Calculated properties

formula & space group & system & functional & remark & result \\
\hline
Sc$_{2}$MoO$_{6}$ & P4$_{2}$/mnm & - & DFT (PBEsol) & without LO-TO splitting & maximum zone-center phonon frequency (no LO-TO splitting) 816 1/cm \\
LaRh$_{2}$NiGa$_{4}$(10$\bar{1}$0) surface & R$\bar{3}$m & 3.6 Å thick & BEEF-vdW & - & average DOS within approximately ±0.2 eV of the Fermi level 0.464 states/eV per atom \\
FeSbSe(100) surface & P2$_{1}$/c & 11.3 Å thick & DFT (r2SCAN) & - & mean NN distance 2.366 Å; film thickness measured between the outermost atomic centers 9.639 Å; minimum interatomic distance 2.237 Å \\
Zr$_{3}$TaS$_{8}$ & R$\bar{3}$m & 2D sheet, 1 layer thick & r²SCAN+D3(BJ)-ATM & - & work function 5.30 eV \\
Ti$_{5}$Nb$_{5}$Mo$_{2}$ & C2/m & neutral Ti vacancy (next to 3 Mo, 8 Nb and 3 Ti), 36 atoms per supercell, pure elements as reference & SevenNet-l3i5 (machine-learned potential) & - & energy of formation 1.87 eV \\
NbPd$_{3}$ & P6$_{3}$/mmc & - & hybrid DFT (HSE06) & - & calculated E$_{g}$ 0.00 eV \\
Mn3Co4Si & I4/mmm & Al substituting for Si, 1 in 4 & PBEsol+DMFT & - & highest long-lived on-site d-electron moment in the paramagnetic (PM) phase 3.348 μB; highest instantaneous on-site magnetic moment of the d electrons 3.550 μB \\
HfPd$_{9}$Bi$_{2}$ & P4/mmm & neutral N in an interstitial position, 24 atoms per supercell, pure elements as reference & r²SCAN+rVV10 & doubtful: it includes the strain energy of another functional's geometry & energy of formation 0.89 eV \\